Simulation summary

amorphous GaZnO_x (Ga/Zn = 5/1), Ga atom (bonded to 4 O; 3.30 Å from the defect) at an O vacancy (charge +2; the missing O was bonded to 3 Ga; nearest metals Ga at 1.8 Å, Ga at 2.4 Å, Ga at 2.6 Å, Ga at 2.9 Å and Ga at 3.3 Å) / DFT (r2SCAN) (remark: such values missed their lab check; a learned potential made the glass; includes a lasting rearrangement of the glass) / gallium-71 quadrupolar coupling C_Q: 18.7 MHz / EFG asymmetry parameter η: 0.37